{"compound": "monoclinic Pt3CoGe4", "space_group": "No. 6", "system": "+1.5% (001) biaxial strain", "method": "r2SCAN", "volume [A^3/atom]": 15.7}
{"compound": "cubic SnSrO3", "space_group": "No. 221", "method": "PBE", "modulus of rigidity (Hill average) [GPa]": 87.69, "VRH-averaged elastic modulus E [GPa]": 218.1, "second-order elastic constant C11 [GPa]": 275.1, "second-order elastic constant C12 [GPa]": 75.08, "second-order elastic constant C44 [GPa]": 80.31}
{"compound": "monoclinic Ga7P4Sb3", "space_group": "No. 8", "system": "Cm configuration, 48% heteroatomic pairs", "method": "HSE06", "calculated energy gap [eV]": 1.01}
{"compound": "trigonal ordered Hg0.5Zn0.5Se", "space_group": "No. 156", "system": "uniaxially strained by +2.4% along [1-100], zero transverse strain", "method": "PBEsol", "E_strained − E_unstrained [meV per atom]": 3.022, "uniaxial stress σ (positive in tension) [GPa]": 1.834}
{"compound": "CuAu-type PtNi", "method": "AM05", "volume [A^3/atom]": 12.7}
{"compound": "hexagonal CuCaP", "space_group": "No. 194", "system": "-1.5% (0001) biaxial strain", "method": "PBEsol", "remark": "doubtful", "density of states within about 0.2 eV of the Fermi energy [states/eV per atom]": 0.164}
{"compound": "tetragonal ordered Na0.4Li0.6F", "space_group": "No. 139", "system": "-1.5% (001) biaxial strain", "method": "PBEsol", "remark": "doubtful", "directional harmonic mean hole mass ⟨1/mh*⟩⁻¹ [m_e]": 3.076}
{"compound": "rhombohedral ordered Zr0.5Ti0.5N", "space_group": "No. 166", "method": "PBEsol", "ρ_calc [g cm⁻³]": 6.562, "mean nearest-neighbour (NN) spacing [angstrom]": 2.171, "unit-cell parameter a [angstrom]": 3.108, "cell parameter along the c axis [angstrom]": 15.16, "minimum distance from Ti to any other atom [angstrom]": 2.145}
{"compound": "rock salt CsCl", "space_group": "No. 225", "system": "-2% (001) biaxial strain", "method": "HSE06@PBE", "calculated energy gap [eV]": 6.29, "experiment": "unstrained CsCl (CsCl type, Pm-3m): band gap = 8.3 eV (mostly low-temperature values)"}
{"compound": "Al4P2AsSb", "space_group": "P-42m", "method": "LDA", "calculated energy gap [eV]": 0.55}
{"compound": "AlCoPtNi", "space_group": "Pmm2", "method": "EAM (force field)", "remark": "without LO-TO splitting", "highest Γ-point phonon frequency [1/cm]": 296}
{"compound": "monoclinic ZnPb4S4Se", "space_group": "No. 8", "system": "fixed Pb4CdS4Se cell", "method": "HSE06@PBE", "calculated minimum vertical band gap [eV]": 1.479}
{"compound": "Mn2PtNi5", "space_group": "Pmmm", "system": "-1% uniaxial strain along [100]", "method": "PBE", "magnetization M [μB/atom]": 1.15}
{"compound": "tetragonal rutile SnO2", "system": "under uniaxial strain of +3% in the [001] direction", "method": "LDA", "calculated energy gap [eV]": 0.86, "experiment": "SnO2 (P42/mnm): band gap = 3.6 eV (n-type)"}
{"compound": "tetragonal Mg5Ge3H", "space_group": "No. 140", "method": "PET-OMAD-S (machine-learned potential)", "second-order elastic constant C44 [GPa]": 25.22, "Poisson's ratio (Voigt–Reuss–Hill average)": 0.283, "polycrystalline P-wave velocity [km s⁻¹]": 5.143, "aggregate shear-wave velocity VS [km s⁻¹]": 2.828, "θD from elastic constants [K]": 362.4}
{"compound": "trigonal TiSiC2", "space_group": "No. 156", "method": "PET-MAD-S 1.6 (machine-learned potential)", "volume [A^3/atom]": 11.6}